| Compound | Symmetry | Case | Method | Remark | Result |
|---|---|---|---|---|---|
| WSeS | P-6m2 | 2 + 2 superlattice | optB88-vdW | - | G_H 36.00 GPa; modulus of elasticity (Hill average) 88.18 GPa; Poisson's ratio (Voigt–Reuss–Hill average) 0.225 |
| SbNbCS | Imm2, orthorhombic | - | SevenNet-0 (machine-learned potential) | doubtful: it relaxed to a cell whose proportions differ from the given one's by over 8% | G_H 25.65 GPa; modulus of elasticity (Hill average) 67.06 GPa; highest Γ-point phonon frequency of the simulation cell 475.3 cm⁻¹ |
| ordered Mn3In0.5Ga0.5C | Fm-3m, cubic | 1/1 superlattice | PET-OMat-S (machine-learned potential) | - | G_H 67.30 GPa; modulus of elasticity (Hill average) 171.9 GPa; Poisson's ratio (Voigt–Reuss–Hill average) 0.278; aggregate compressional wave velocity V_P 5.314 km/s; shear sound speed (polycrystalline) 2.949 km/s; elastic-constant Debye temperature T_D 432.6 K |
| ordered Mg0.25Zn0.25Cd0.5Te | Pmm2, orthorhombic | 1/1 superlattice | PET-OMat-S (machine-learned potential) | - | G_H 14.14 GPa; modulus of elasticity (Hill average) 37.51 GPa; Poisson's ratio (Voigt–Reuss–Hill average) 0.327; aggregate compressional wave velocity V_P 3.306 km/s; shear sound speed (polycrystalline) 1.678 km/s; elastic-constant Debye temperature T_D 172.7 K |
| Co2Mg2N | P4/mmm, tetragonal | - | MACE-MPA-0 (machine-learned potential) | not the ground state | G_H 44.59 GPa; modulus of elasticity (Hill average) 117.6 GPa; single-crystal elastic constant C11 161.9 GPa; single-crystal elastic constant C12 39.19 GPa; single-crystal elastic constant C13 89.71 GPa; single-crystal elastic constant C33 279.9 GPa |
| ReNb2 | Fmmm, orthorhombic | - | MACE-MPA-0 (machine-learned potential) | - | G_H 81.69 GPa; modulus of elasticity (Hill average) 222.3 GPa; highest Γ-point phonon frequency of the simulation cell 224.2 cm⁻¹; Poisson's ratio (Voigt–Reuss–Hill average) 0.361; aggregate compressional wave velocity V_P 5.556 km/s; shear sound speed (polycrystalline) 2.594 km/s |
| AuNaRb2O | P4/mmm, tetragonal | - | SevenNet-l3i5 (machine-learned potential) | - | G_H 11.63 GPa; modulus of elasticity (Hill average) 28.53 GPa; single-crystal elastic constant C11 34.89 GPa; single-crystal elastic constant C12 7.76 GPa; single-crystal elastic constant C13 8.19 GPa; single-crystal elastic constant C33 38.46 GPa |
| Ni2Pt2Co2FeMn | P4mm, tetragonal | 1/1 superlattice | PET-OMat-S (machine-learned potential) | - | G_H 86.50 GPa; modulus of elasticity (Hill average) 223.2 GPa; highest Γ-point phonon frequency of the simulation cell 258.2 cm⁻¹; Poisson's ratio (Voigt–Reuss–Hill average) 0.290; aggregate compressional wave velocity V_P 4.889 km/s; shear sound speed (polycrystalline) 2.659 km/s |
| Ga3SbPAs | Pmm2, orthorhombic | 1/1 superlattice | PET-OMat-S (machine-learned potential) | - | G_H 35.70 GPa; modulus of elasticity (Hill average) 88.57 GPa; highest Γ-point phonon frequency of the simulation cell 324.9 cm⁻¹ |
| BiSnNi2 | P-6m2, hexagonal | 1/1 superlattice | MACE-MPA-0 (machine-learned potential) | - | G_H 42.15 GPa; modulus of elasticity (Hill average) 109.2 GPa; highest Γ-point phonon frequency of the simulation cell 207.2 cm⁻¹; Poisson's ratio (Voigt–Reuss–Hill average) 0.295; aggregate compressional wave velocity V_P 3.837 km/s; shear sound speed (polycrystalline) 2.069 km/s |
| SnZrSi4C2Ge4 | Pmm2, orthorhombic | 1/1 superlattice | SevenNet-0 (machine-learned potential) | - | G_H 25.66 GPa; modulus of elasticity (Hill average) 70.16 GPa |
| ordered Hf0.5Zr0.5Si0.5Ge0.5O4 | I-4, tetragonal | 1/1 superlattice | SevenNet-l3i5 (machine-learned potential) | - | G_H 86.18 GPa; modulus of elasticity (Hill average) 228.7 GPa; single-crystal elastic constant C11 373.5 GPa; single-crystal elastic constant C12 178.0 GPa; single-crystal elastic constant C13 147.3 GPa; single-crystal elastic constant C33 307.7 GPa |
| ordered Ba0.5Sr0.5ZrO3 | Pmma, orthorhombic | 2/2 superlattice | rigid-ion Morse (force field) | - | G_H 102.0 GPa; modulus of elasticity (Hill average) 257.6 GPa; Poisson's ratio (Voigt–Reuss–Hill average) 0.263; aggregate compressional wave velocity V_P 7.434 km/s; shear sound speed (polycrystalline) 4.218 km/s; elastic-constant Debye temperature T_D 571.6 K |
| Ta3Nb3Sb2 | R32 | 1 + 1 superlattice | PET-OMat-S (machine-learned potential) | - | G_H 66.78 GPa; modulus of elasticity (Hill average) 176.6 GPa; highest Γ-point phonon frequency of the simulation cell 225.2 cm⁻¹ |
| MoTiSeS | P3m1, trigonal | - | PET-OMAD-S (machine-learned potential) | - | G_H 102.0 GPa; modulus of elasticity (Hill average) 252.7 GPa; single-crystal elastic constant C11 239.2 GPa; single-crystal elastic constant C12 93.95 GPa; single-crystal elastic constant C13 120.0 GPa; single-crystal elastic constant C33 326.8 GPa |
| NiMnInAl | P4/mmm, tetragonal | 2/2 superlattice | PET-OMat-S (machine-learned potential) | - | G_H 57.76 GPa; modulus of elasticity (Hill average) 147.0 GPa; single-crystal elastic constant C11 179.6 GPa; single-crystal elastic constant C12 58.60 GPa; single-crystal elastic constant C13 88.25 GPa; single-crystal elastic constant C33 141.6 GPa |
| ordered TiTa0.5Nb0.5Ru2 | P4/mmm, tetragonal | 1/1 superlattice | MACE-MPA-0 (machine-learned potential) | - | G_H 65.35 GPa; modulus of elasticity (Hill average) 178.1 GPa; single-crystal elastic constant C11 346.6 GPa; single-crystal elastic constant C12 129.1 GPa; single-crystal elastic constant C13 178.7 GPa; single-crystal elastic constant C33 277.7 GPa |
| NiCuFe2 | P4/mmm, tetragonal | - | MACE-MPA-0 (machine-learned potential) | - | G_H 71.27 GPa; modulus of elasticity (Hill average) 188.0 GPa; single-crystal elastic constant C11 298.7 GPa; single-crystal elastic constant C12 74.70 GPa; single-crystal elastic constant C13 138.2 GPa; single-crystal elastic constant C33 260.8 GPa |
| ordered TiMo0.5W0.5C | P3m1, trigonal | 1/1 superlattice | MACE-MPA-0 (machine-learned potential) | - | G_H 84.83 GPa; modulus of elasticity (Hill average) 229.6 GPa; single-crystal elastic constant C11 449.0 GPa; single-crystal elastic constant C12 182.5 GPa; single-crystal elastic constant C13 156.2 GPa; single-crystal elastic constant C33 460.6 GPa |